Computed values

Calculations on Ru(C2H5)Cp(CO)2 adsorbed on Ru(10-11) with rev-vdW-DF2 (remark: this method missed its lab check on binding energies; some starts fell apart, so it may be short-lived) yield a Gibbs adsorption energy within the harmonic approximation at 200 °C and 10 Pa of -1.86 eV, a Gibbs adsorption energy within the harmonic approximation at 300 °C and 10 Pa of -1.53 eV and a Gibbs adsorption energy within the harmonic approximation at 400 °C and 10 Pa of -1.21 eV.